Simulation summary

Compound & Symmetry & Case & Method & Remark & Result \\
\hline
CoNi2Al2 & - & thin film exposing the (10-11) face, ~9 Å thick, indexed on the ordered crystal's axes & r2SCAN meta-GGA & - & density of states within about 0.2 eV of the Fermi energy 0.714 states/eV per atom; largest local spin magnetic moment μ_spin 1.070 Bohr magnetons \\
CaRu2GeAs & I4mm & - & r2SCAN meta-GGA & - & ΔH_f -0.7 eV atom⁻¹ \\
Mg3PdCu & Cmcm & - & PET-OMat-S (machine-learned potential) & without LO-TO splitting & top zone-centre optical mode 273 cm^-1 \\
RbCuMnTe2 & Imm2 & neutral Te-on-Mn antisite, 30-atom cell & r2SCAN meta-GGA & - & mean outward displacement of first-shell atoms from the defect site 0.177 Å; maximum change in position of a host atom 0.735 Å \\